Relaxed structures from a DFT study of a free-standing (111) film of 5 cation layers cut from polar orthorhombic (Pca21) HfO2; polar axis c, with 1 × (O²⁻ added on the positive face and O²⁻ taken off on the negative face) per 45 Å² cell

They can include metastable forms, forms that only their symmetry keeps from distorting, and reference structures, such as a clean host or a free molecule. Many lattices were held, and may come from another functional. Learned potentials proposed many of the starting structures, and made any amorphous part.

A film (20 Hf and 40 O atoms), relaxed in r2SCAN+rVV10:
60
Lattice="7.1084 0 0 3.5377 6.319 0 0 0 27.3" pbc="T T F"
O 7.229 1.571 7.029
O 3.698 2.506 7.019
O 5.378 5.516 7.08
O 9.118 5.594 7.188
Hf 3.715 4.495 7.696
Hf 5.4 1.389 7.838
Hf 1.939 1.49 7.782
Hf 7.242 4.759 8.022
O 3.576 0.406 8.43
O 5.788 3.321 8.543
O 8.838 3.449 8.523
O 4.075 5.098 9.512
O 5.606 0.723 9.7
O 1.574 1.218 9.763
O 7.275 4.812 10.056
O 3.712 2.634 10.229
Hf 3.491 0.608 10.642
Hf 5.368 3.755 10.673
Hf 8.818 3.361 10.77
Hf 7.16 0.288 10.938
O 6.937 2.406 11.251
O 9.742 4.92 11.643
O 5.488 5.659 11.6
O 4.659 0.777 12.232
O 2.259 2.028 12.227
O 5.044 3.327 12.712
O 7.643 4.241 12.851
O 7.245 0.375 13.077
Hf 6.957 2.446 13.485
Hf 8.847 5.662 13.558
Hf 5.191 5.272 13.686
Hf 3.549 2.123 13.77
O 3.179 0.154 14.212
O 3.308 4.226 14.263
O 5.484 1.335 14.604
O 1.4 2.34 14.825
O 6.097 3.865 14.969
O 8.61 5.301 15.713
O 4.49 5.982 15.657
O 3.584 2.203 16.078
Hf 3.368 4.36 16.339
Hf 1.693 1.309 16.545
Hf 5.174 0.913 16.595
Hf 7.012 4.135 16.679
O 6.857 2.064 16.965
O 6.804 6.2 17.27
O 8.923 3.47 17.512
O 4.955 3.918 17.565
O 10.066 5.921 17.757
O 1.706 1.25 18.808
O 4.802 1.349 18.765
O 6.952 4.295 18.898
Hf 6.844 6.266 19.295
Hf 8.599 3.211 19.517
Hf 5.145 3.298 19.458
Hf 6.829 0.201 19.587
O 4.952 5.407 20.103
O 8.721 5.471 20.207
O 6.846 2.193 20.281
O 3.316 3.097 20.257
